Simulation summary

tetragonal InAg2BSe4 in I-4, neutral silver vacancy by r2SCAN+rVV10 => vacancy-induced change in total magnetic moment 0.00 μ_B
orthorhombic zirconium molybdenum nitride ZrMoN2 in Pnma by r2SCANh => ΔEf -1.28 eV per atom